DFT results

Zr4MgGeC2 (No. 187) | GGA-PBE | formation enthalpy -0.7 eV/atom
ScInN2 (No. 8) | SevenNet-0 (machine-learned potential) | formation enthalpy -0.8 eV/atom
SnGe (P2/c) | PET-MAD-S 1.6 (machine-learned potential) | formation enthalpy 0.3 eV/atom
HoSmCr8Si2 (No. 191) | GGA-PBE | formation enthalpy 0.0 eV/atom
SnGe3Se4 (No. 6) | DFT-LDA | formation enthalpy -0.2 eV/atom
Y3Sc4N7 (No. 160) | r²SCAN | formation enthalpy -2.0 eV/atom
6H-GeC (No. 186), initial space group P63mc | revTPSS (remark: doubtful: it includes the strain energy of another functional's geometry) | formation enthalpy 0.3 eV/atom
ZnGeN2 (Ima2) | PET-OMAD-S (machine-learned potential) | formation enthalpy 0.1 eV/atom